Crystal	Symmetry	System	Functional	Remark	Result
Zr2Ti3CrN6	Amm2	neutral nitrogen-site vacancy (site 5 of 6), 24-site supercell, all Δμ = 0 relative to the elemental phases	MACE-MPA-0 (machine-learned potential)	-	formation energy 2.5 eV
B5P2AsSb2	Imm2	tellurium-on-antimony substitution (site 1 of 2), 1 in every 10 substituted	r²SCAN+rVV10	-	theoretical widest gap near the Fermi level 0.684 eV; theoretical gap between filled and empty levels 0.000 eV
(11-20) SrPtZn surface	P6_3/mmc	6.5 Å thick	AM05	-	work function 2.5 eV
EuAg4In8	C2/m	neutral indium-site vacancy (site 3 of 4), 26-site supercell, all Δμ = 0 relative to the elemental phases	DFT (r2SCAN)	doubtful: it includes the strain energy of another functional's geometry	formation energy -0.1 eV
ordered Ta1.5Nb0.5Mn	P4/mmm	-	OFR2	-	density of states within about 0.2 eV of the Fermi level 0.531 states/eV per atom
(100) AlSiP3 surface	Pnma	11.7 Å thick	WC	doubtful: the gap is so narrow that the bands may be crossed or inverted	theoretical band gap 0.1 eV
Sr3AlO4F	I4/mcm	Ca substituting for Sr (10-fold site), 1 in 12	hybrid DFT (HSE06)	doubtful: it includes the strain energy of another functional's geometry	substitution energy 0.4 eV
K4AgCl5	I4	-	PET-MAD-S 1.6 (machine-learned potential)	without LO-TO splitting	highest zone-center phonon frequency 190 cm-1
dhcp Al	P63/mmc	neutral Al vacancy (site 2 of 2), 36-atom cell	DFT (r2SCAN)	-	mean outward shift of the defect site's first shell of neighbours -0.026 Å; largest shift of a host atom 0.041 Å
(11-20) ordered Hg0.25Zn0.75S0.75Se0.25 surface	R3m	5.9 Å thick	PET-MAD-S 1.6+D3(BJ) (machine-learned potential)	-	surface energy 0.6 J/m2
Cs3TlCd2Ti2O8	P-4	-	DFT (PBEsol)	-	volume 19 Å³/atom
Pt4Si	P4/nmm	(100) surface, 5.9 Å film	r²SCAN+D3(BJ)	-	surface energy 2.3 J/m2
LuCd8S9	Cm	intermediate defect pair	hybrid DFT (HSE06)	doubtful: it includes the strain energy of another functional's geometry	interaction energy of the pair (negative for attraction) 0.463 eV
(010) Cd2ZnSeTe2 surface	Cmc2_1	11.4 Å thick	sX-LDA	-	ionization energy 6.0 eV
ordered MgPd5Al1.5Ga0.5	Amm2	-	PET-OMat-S (machine-learned potential)	-	shear modulus (Hill average) 50.23 GPa; Young's modulus (Hill average) 133.4 GPa; highest zone-centre vibration of the computed cell 345.3 cm⁻¹; energy of mixing from MgPd5Al2 and MgPd5Ga2 in the I4/mmm structure -0.051 meV/atom; Poisson's ratio (Hill average) 0.328; longitudinal speed of sound in a polycrystal 4.763 km/s
CoNi2Zn	I4/mmm	(100) surface, 3.5 Å film	r²SCAN+rVV10	-	surface energy 2.3 J/m2